Computed values

DFT (PBEsol) run on orthorhombic Ni5Al3 (space group Cmmm), Cl on the Ni site, the 2a Ni site, with the a axis shorter than b (remark: not checked against measurements) finished: E_f − E_f,min for Cl sites, Ni-rich limit bounded by zero native defect formation energy = 0.75 eV, E_f − E_f,min for Cl sites, Al-rich limit bounded by zero native defect formation energy = 0.20 eV, defect formation energy relative to the lowest-energy Cl site, with chemical potentials halfway between their extremes = 0.29 eV
r2SCAN ΔSCF on r2SCAN+rVV10 geometries run on bare amorphous InGaZnO4 substrate, O atom (bonded to O, In and Zn of the surface) of adsorbed atomic O, coverage 0.86 per nm² (remark: not checked against measurements; one small patch, and a learned potential made the glass; a bond of the surface opens; less sure, as electrons probably drifted into a level that the hole pulls down) finished: O 1s BE shift from O with 2 bonded H neighbors in H2O vapor = -1.85 eV, electronic relaxation part of the oxygen 1s XPS shift, referenced to O attached to 2 H in H2O vapour = -4.27 eV
DFT (PBEsol) run on YRh3 (space group P63/mmc), r2SCAN structure finished: Fermi velocity averaged over the Fermi surface = 3.40 ×10⁵ m/s
r2SCAN+rVV10 run on amorphous Al2O3 with 7.2 OH per nm², carrying the product of Mo(C6H6)2 → Mo(C6H6)* + C6H6, reaction Mo(C6H6)* + H2 → MoH(C6H6)* + H* (with that H on an atom that held the fragment), 1.11 nm² cell (remark: not checked against measurements; one patch of a glass that a learned potential made; the precursor's own reaction is doubtful; the slab has a lower form) finished: reaction energy from the separated reactants to the adsorbed products, with the surface annealed = 0.77 eV
optB88-vdW//rev-vdW-DF2 run on SiCl2F(a) → SiCl2(a) + F(a) on the Si-terminated (111) face of TiSi2, Strukturbericht C54 (remark: not checked against measurements) finished: reaction energy at infinite separation of the adsorbed species = 0.35 eV
r2SCAN+rVV10 run on Mo(110) + (2×1)-O(3-fold hollow) at θ = 1/2, full inhibitor layer of (dimethylamino)trimethylsilane (bound by SiMe3(NMe2) → SiC3H9* + C2H6N*), 1.82 nm² cell, 1.1 molecules per nm² (remark: sensitive to the site) finished: average silicon–oxygen distance for the bonds that attach the adsorbate to the surface = 1.70 Å, average Bader charge on each molecule's largest adsorbed fragment = 0.84 e, difference in cell dipole moment, inhibited minus uninhibited surface (positive if its positive end points outward) = 1.41 e Å
DD-r2SCAN run on beta-Ga2O3 (space group C2/m), C on O's site, on the O site with 3 Ga neighbours at a mean 1.91 Å, net spin 0 μB at charge +4 and 1 μB at charge +3, in a metastable form at charge +4 (remark: it has rearranged away from the named sites; one charge is never the lowest (negative U); an unsure charge correction; such barriers missed their lab check, and real ones can be far lower) finished: nonradiative electron capture barrier in the Marcus approximation, charge state +4 before capture = 0.17 eV
r2SCAN-D4//ωB97X-D3(BJ) run on gaseous WF6(PMe3), name: hexafluoro(trimethylphosphine)tungsten (remark: not checked against measurements) finished: vertical ionization energy = 9.89 eV, IE_ad (cation made up of loosely associated fragments) = 7.65 eV, EA (vertical) = 1.06 eV, AEA to a weakly bound anionic complex of fragments = 2.31 eV, vertical detachment energy (VDE) of the anion as a loosely bound fragment complex = 3.26 eV